Calculated properties

compound; space group; case; theory; remark; result
NpSO5; -; two-dimensional (2D) nanosheet, +1.2% biaxial strain in its plane; hybrid DFT (HSE06); -; magnetization M 0.1 Bohr magnetons per atom
trigonal Eu2CuH6; P-3m1, no. 164; -; MACE-MPA-0 (machine-learned potential); -; formation energy from the elements -0.4 eV/atom
monoclinic SrRu2GeAs; Cm, no. 8; -; PET-OMAD-S (machine-learned potential); -; "Voigt–Reuss–Hill shear modulus 56.84 GPa; Young's modulus (Voigt–Reuss–Hill average) 141.1 GPa; ω_max(Γ) of the simulation cell 280.8 cm^-1; energy difference ΔE with respect to the I4mm ordered configuration 10.75 meV atom⁻¹; Voigt-Reuss-Hill Poisson ratio ν_VRH 0.241; longitudinal sound speed in the polycrystalline material 4.638 km s⁻¹"
trigonal In3Ga2BSb6; P3m1, no. 156; -2% biaxial strain in the (11-20) plane; rMS-RPBEl; -; "strain energy 6.144 meV atom⁻¹; ⟨σ_∥⟩ (tension positive) -1.903 GPa"
ZrCo2SiGe; I4mm; -; TM; -; density of states within about 0.4 eV of the Fermi energy 0.600 states/eV per atom
triclinic C5H5BrNO4Re; P-1, no. 2; at 3 GPa; DFT (LDA); -; theoretical lowest direct bandgap 2.861 eV
monoclinic Fe2Co5Ni5; C2/m, no. 12; -1% biaxial strain in the (010) plane; hybrid DFT (HSE06); -; theoretical bandgap 0.0 eV
RbKCdTe; F-43m; -; DFT (LDA); -; "directional harmonic mean hole mass ⟨1/m_h*⟩⁻¹ 0.375 m₀; Voigt–Reuss–Hill shear modulus 10.28 GPa; Young's modulus (Voigt–Reuss–Hill average) 26.17 GPa; C11 27.10 GPa; C12 15.25 GPa"
cubic CaLaIn4; F-43m, no. 216; -; hybrid DFT (HSE06); -; density of states within about 0.2 eV of the Fermi energy 0.549 states/eV per atom
Ba2CoNiSb2; P-6m2; -; rev-vdW-DF2; -; magnetization M 0.2 Bohr magnetons per atom
trigonal Ba6NiCu; P-31c, no. 163; -; DFT (r2SCAN); -; "C33 26.69 GPa; C44 5.81 GPa; Voigt-Reuss-Hill Poisson ratio ν_VRH 0.255; longitudinal sound speed in the polycrystalline material 2.304 km s⁻¹; v_t (polycrystal) 1.322 km s⁻¹; Debye characteristic temperature from elastic data 118.5 K"
orthorhombic Sr2SnS3; Immm, no. 71; -; hybrid DFT (HSE06); -; "cell length a 4.229 Å; length of lattice vector b 5.963 Å; lattice constant c 12.71 Å; density 4.043 g cm⁻³; avg. NN distance r_NN 2.977 Å"
TiSeSN3Cl2; P-1; -; r2SCANh; doubtful; theoretical lowest direct bandgap 0.347 eV
GaIn3N2Sb2; Pm; -; OFR2; doubtful: the average over energy may be far from the value at the Fermi level itself, and can even change the other way; density of states within about 0.2 eV of the Fermi energy 0.293 states/eV per atom
tetragonal Sm4SbSe3; I4/mmm, no. 139; -3% biaxial strain in the (001) plane, other dimensions held; HISS; doubtful: the cells may be in different spin or electronic states, so their differences needn't come from the stated change; magnetization M 2.8 Bohr magnetons per atom
MoCo3; P-6m2; -; MVS; -; "density of states within about 0.2 eV of the Fermi energy 0.967 states/eV per atom; mean Fermi speed 3.322 10⁵ m/s; spin polarisation near the Fermi level -46.35 %; largest atomic spin magnetic moment 1.898 μ_B"
rhombohedral Ga2TeS; R3m, no. 160; -2% uniaxial strain along [1-100]; rev-vdW-DF2; -; "strain energy 2.470 meV atom⁻¹; uniaxial tensile stress (negative in compression) -1.441 GPa"
orthorhombic Co3Pd4Ni; Pmm2, no. 25; -; DFT-PBEsol; -; bulk modulus 211 GPa
C11H12FIN4O3; P1; at 0.5 GPa; HSE12s+SOC; -; CBM effective mass 1.59 m₀
hexagonal Gd6CoTe2; P-62m, no. 189; -2% uniaxial strain along [0001]; DFT-PBEsol; -; "cell length a 8.365 Å; lattice constant c 3.793 Å; density 9.085 g cm⁻³; avg. NN distance r_NN 2.978 Å; shortest center-to-vertex distance in the Co coordination polyhedron 2.736 Å; longest Co–X distance (X = first-shell neighbor) 2.736 Å"
SbNS2Cl6; Immm; -; HSE06+D3; -; CBM effective mass 2.28 m₀
ZrTa3Pt2Ge4; Cm; +1% uniaxial strain along [001], other dimensions held; DFT (r2SCAN); -; "density of states within about 0.2 eV of the Fermi energy 0.345 states/eV per atom; strain energy 1.250 meV atom⁻¹; uniaxial tensile stress (negative in compression) 2.418 GPa"
MgHg7S4Se4; P3m1; -; DFT (LDA); doubtful: it includes the strain energy of another functional's geometry; formation energy from the elements -0.3 eV/atom
rhombohedral InPbSb; R3m, no. 160; -; SOGGA; -; density of states within about 0.2 eV of the Fermi energy 0.419 states/eV per atom